We ran r2SCAN+rVV10 on the (100) facet of orthorhombic Cs₂WS₄ (Pnma, No. 62) (top layer CsS₂, then S, half a layer of W and CsS, from the bulk band edges) and found that its conduction band minimum below the vacuum level is 3.47 eV.